Calculated properties

According to r²SCAN, CaSbSn2 [#123] (ε_biax = -1.5% in the (001) plane) has a lowest zone-center optical phonon frequency (negative if imaginary) of 45.43 cm⁻¹.

According to rSCAN, HgPb2S4Sn [#25] has an electronic density of states near the Fermi level (within about 0.4 eV) of 0.131 states/eV per atom.

At the HSE06 level, AgCuPd [#156] shows an electronic density of states near the Fermi level (within about 0.2 eV) of 0.278 states/eV per atom and a ⟨v_F⟩ of 10.17 10⁵ m/s.

At the r²SCAN level, CuFeN [#129] (at 12 GPa) shows a cell volume per atom of 9.7 Å3/atom.

At the PBEsol+DMFT level, PtNi3Al4 [Im-3m] shows a largest lasting magnetic moment of any d shell in the paramagnetic regime of 0.052 Bohr magnetons, a maximum instantaneous local moment of a d shell of 0.935 Bohr magnetons and a mass enhancement m*/m of 1.143.

At the r²SCAN level, In7PAs6 [R3m] (-2% uniaxial strain along [11-20]) shows a lowest zone-center optical phonon frequency (negative if imaginary) of 25.36 cm⁻¹.

According to r2SCAN+D3(BJ), GeInSbSe [#156] has a directionally averaged hole effective mass (harmonic mean) of 0.204 m_0.

At the r²SCAN level, cubic perovskite BaMoO3 [Pm-3m] (+1% uniaxial strain along [001]) shows a lowest zone-center optical phonon frequency (negative if imaginary) of 143.2 cm⁻¹.

At the PBEsol level, BCaPPt2 [#107] (remark: without LO-TO splitting) shows a top zone-centre optical mode of 567 cm⁻¹.

According to HSE06+D3(BJ), Bi2SSb2SeTe4 [#8] (remark: doubtful: it includes the strain energy of another functional's geometry) has a Sb4SSeTe4–Bi4SSeTe4 mixing energy (Cm endmembers as reference) of -1.902 meV atom⁻¹.

According to PBEsol, AgAuCa2 [#38] has a ν (Hill average) of 0.318, a longitudinal wave speed c_L in a polycrystal of 3.359 km s⁻¹, a polycrystalline shear wave velocity of 1.735 km s⁻¹ and a Debye temperature from elastic constants of 197.7 K.

At the PET-OMat-S (machine-learned potential) level, GeIrMn2 [#123] shows a lowest zone-center optical phonon frequency (negative if imaginary) of 125.3 cm⁻¹.